{"compound": "Zr2MoGe2", "space_group": "No. 127", "method": "r²SCAN", "bulk modulus B [GPa]": 162}
{"compound": "ZnGa2Se2S2", "space_group": "No. 1", "method": "r²SCAN", "average Zn Bader charge [e]": 0.89, "average Ga Bader charge [e]": 1.20, "average Se Bader charge [e]": -0.74, "average S Bader charge [e]": -0.91}